At the DD-RSH-CAM level, the point defect Se(N) in β-silicon nitride (P63/m) (2c site, 3-fold coordinated by silicon, average site–Si distance 1.73 Å) shows a distance from the Se atom to its nearest neighbour, N (charge +3) of 1.93 Å, a displacement of the Se atom from the lattice site (charge +3) of 0.47 Å, a distance from the Se atom to its nearest neighbour, Si (charge +2) of 2.25 Å, a displacement of the Se atom from the lattice site (charge +2) of 0.01 Å, a distance from the Se atom to its nearest neighbour, Si (charge +1) of 2.18 Å and a displacement of the Se atom from the lattice site (charge +1) of 0.02 Å.